First-principles data

Cs4Ca4AsPSb2 [Aem2] (at 3 GPa) was studied in r2SCAN, where its calculated minimum direct band gap equals 2.001 eV. Within PBEsol, Cr2Mg2O7 [C2/m, no. 12] (spins 120° spiral) is found to have a mean nearest-neighbour distance of 1.769 angstrom.